Calculated properties

1. CsTlHg2Se4 (I222): r²SCAN+rVV10 m*_DOS (electrons) 0.35 m0, 300 K effective density of conduction-band states N_C 5.2e+18 cm⁻³, gap to the next-higher conduction band 1.61 eV, hole effective mass 2.0 m0, hole DOS mass m_dh 3.8 m0, effective density of states for holes at T = 300 K 1.8e+20 cm⁻³
2. IK2NdO6 (Fm-3m): DFT-r2SCAN m*_DOS (electrons) 0.98 m0, 300 K effective density of conduction-band states N_C 2.4e+19 cm⁻³, gap to the next-higher conduction band 2.88 eV, hole effective mass 2.9 m0, hole DOS mass m_dh 11 m0, effective density of states for holes at T = 300 K 8.6e+20 cm⁻³